amorphous HfO2 with 6.7 OH per nm², reaction O-[C3H9Si]* + GaCl3 → O-GaCl2* + [C3H9Si]Cl at a full inhibitor layer of (dimethylamino)trimethylsilane (bound by SiMe3(NMe2) + H* → SiC3H9* + C2H7N; 2.5 per nm²), less one molecule per cell,, 1.19 nm² cell; ωB97M-V//r²SCAN+rVV10 (remark: not checked against measurements; one patch of a glass that a learned potential made); apparent activation energy relative to the separated reactants: 0.29 eV; reaction energy to the adsorbed products, relative to the separated reactants: -0.47 eV; reaction energy to the fully separated products, referenced to the separated reactants: 0.12 eV
pristine TiN(100), reaction MoCl5 → MoCl4* + Cl* at a full inhibitor layer of methanesulfonic acid (bound by MeSO3H → CH3SO3* + ½ H2; 5.6 per nm²), less one molecule per cell,, slab cell with a surface area of 1.78 nm²; optB88-vdW//r²SCAN+rVV10 (remark: not checked against measurements; from a constrained structure, not a true saddle); apparent activation energy relative to the separated reactants: -0.97 eV; inhibitor-induced shift in transition-state energy (inhibited minus uninhibited surface, each at its best site): 4.10 eV
bare Ru(0001), reaction Cu(hfac)2 → Cu(hfac)* + hfac* (Cu(hfac)2 = bis(hexafluoroacetylacetonato)copper) at a full inhibitor layer of aniline (bound by aniline → C6H6N* + ½ H2; 1.9 per nm²), 1.57 nm² cell; optB88-vdW//r²SCAN+rVV10 (remark: not checked against measurements; from a constrained structure, not a true saddle); apparent activation energy relative to the separated reactants: -2.57 eV; inhibitor-induced shift in transition-state energy (inhibited minus uninhibited surface, each at its best site): 1.26 eV
clean (110) surface of tungsten, reaction [C2H6N]* + MoO2Br2 → Br* + [C2H6N]MoO2Br* at a full inhibitor layer of bis(dimethylamino)dimethylsilane (bound by SiMe2(NMe2)2 → SiC4H12N* + C2H6N*; 1.3 per nm²), slab cell with a surface area of 1.48 nm²; r²SCAN+rVV10 (remark: not checked against measurements); apparent activation energy relative to the separated reactants: -3.67 eV; reaction energy to the adsorbed products, relative to the separated reactants: -4.44 eV; reaction energy to the fully separated products, referenced to the separated reactants: -0.61 eV
clean (100) surface of copper, reaction Ru(EtCp)2 → C14H17Ru* + H* (by C-H scission; Ru(EtCp)2 = bis(ethylcyclopentadienyl)ruthenium) at a full inhibitor layer of (dimethylamino)trimethylsilane (bound by SiMe3(NMe2) → SiC5H14N* + ½ H2; 2.0 per nm²), slab cell with a surface area of 1.01 nm²; optB88-vdW//r²SCAN+rVV10 (remark: not checked against measurements); apparent activation energy relative to the separated reactants: 1.28 eV; inhibitor-induced shift in transition-state energy (inhibited minus uninhibited surface, each at its best site): 1.15 eV; reaction energy to the adsorbed products, relative to the separated reactants: 0.84 eV
non-crystalline SiO2 with 4.1 surface OH groups per square nanometer, reaction O-H* + Co(iPr-amd)2 → O-Co(iPr-amd)* + HiPr-amd (Co(iPr-amd)2 = bis(N,N'-diisopropylacetamidinato)cobalt) at a full inhibitor layer of (dimethylamino)trimethylsilane (bound by SiMe3(NMe2) + H* → SiC3H9* + C2H7N; 2.8 per nm²), less one molecule per cell,, slab cell with a surface area of 1.45 nm²; ωB97M-V//r²SCAN+rVV10 (remark: not checked against measurements; one patch of a glass that a learned potential made; the slab has a lower form); apparent activation energy relative to the separated reactants: -0.61 eV; transition-state energy relative to the adsorbed state: 0.32 eV; inhibitor-induced shift in transition-state energy (inhibited minus uninhibited surface, each at its best site): 0.36 eV; reaction energy to the adsorbed products, relative to the separated reactants: -1.56 eV; reaction energy to the fully separated products, referenced to the separated reactants: -0.11 eV
wurtzite CoO(0001) with 5.7 bridging OH per nm² (a model of cobalt's native oxide), reaction O-H* + MoO2Cl2 → O-MoO2Cl* + HCl at a full inhibitor layer of butylphosphonic acid (bound by BuPO3H2 → PC4H10O3* + H*; 2.8 per nm²), 1.40 nm² cell; rev-vdW-DF2//r²SCAN+rVV10 (remark: not checked against measurements; an unconfirmed saddle; its electronic state is in doubt; this method nearly closes the oxide's gap); apparent activation energy relative to the separated reactants: -0.18 eV; transition-state energy relative to the adsorbed state: 0.72 eV; inhibitor-induced shift in transition-state energy (inhibited minus uninhibited surface, each at its best site): 1.09 eV
bare cubic TaN(100), distorted, reaction HfCp(NMe2)3 → C11H22HfN3* + H* (by C-H scission, on the surface's metal atoms; HfCp(NMe2)3 = (cyclopentadienyl)tris(dimethylamido)hafnium), slab cell with a surface area of 1.54 nm²; r²SCAN+rVV10 (remark: this method missed its lab check on barriers; a structure isn't fully relaxed; the ideal slab's distortion is peculiar to this cell); apparent activation energy relative to the separated reactants: -2.69 eV
clean (0001) surface of cobalt, reaction Ru(tmm)(CO)3 → Ru(tmm)(CO)3* (between the inhibitors; Ru(tmm)(CO)3 = tricarbonyl(trimethylenemethane)ruthenium) at a full inhibitor layer of trimethoxy(propyl)silane (bound by Si(nPr)(OMe)3 → SiC6H15O3* + ½ H2; 1.4 per nm²), slab cell with a surface area of 1.47 nm²; rev-vdW-DF2//r²SCAN+rVV10 (remark: not checked against measurements; the top may be a constrained point on the way into the layer); apparent activation energy relative to the separated reactants: 0.32 eV; transition-state energy relative to the adsorbed state: 0.77 eV
hydroxylated (0001) surface of wurtzite ZnO with 5.6 bridging OH groups per nm², reaction [C6H6N]* + Ru(EtCp)2 → EtCp* + [C6H6N]Ru(EtCp) (Ru(EtCp)2 = bis(ethylcyclopentadienyl)ruthenium) at a full inhibitor layer of aniline (bound by aniline + OH* → C6H6N* + H2O; 4.9 per nm²), slab cell with a surface area of 1.44 nm²; r²SCAN+rVV10 (remark: not checked against measurements; a surface atom is drawn up, over an unknown barrier; from a constrained structure, not a true saddle; the polar slab has an unscreened field); apparent activation energy relative to the separated reactants: 5.12 eV; transition-state energy relative to the adsorbed state: 5.90 eV
amorphous Si3N4 with 4.3 NH2 and 4.3 NH per nm², reaction [C6H5O]* + Ru(EtCp)2 → EtCp* + [C6H5O]Ru(EtCp) (Ru(EtCp)2 = bis(ethylcyclopentadienyl)ruthenium) at a full inhibitor layer of phenol (bound by phenol → C6H5O* + H*; 1.7 per nm²), less one molecule per cell,, 1.16 nm² cell; optB88-vdW//r²SCAN+rVV10 (remark: not checked against measurements; from a constrained structure, not a true saddle; its edge-sharing tetrahedra may be unusually reactive; one patch of a glass that a learned potential made; the slab has a lower form); apparent activation energy relative to the separated reactants: 3.85 eV; transition-state energy relative to the adsorbed state: 5.35 eV
non-crystalline Al2O3 with an areal fluorine density of 7.2 atoms nm⁻², reaction HfCl4 → HfCl3* + Cl* at a full inhibitor layer of (dimethylamino)trimethylsilane (bound by SiMe3(NMe2) → SiMe3(NMe2)*; 0.9 per nm²), slab cell with a surface area of 1.11 nm²; r²SCAN+rVV10 (remark: not checked against measurements; from a constrained structure, not a true saddle; one patch of a glass that a learned potential made; the slab has a lower form); apparent activation energy relative to the separated reactants: -0.78 eV; transition-state energy relative to the adsorbed state: 0.65 eV; inhibitor-induced shift in transition-state energy (inhibited minus uninhibited surface, each at its best site): 0.63 eV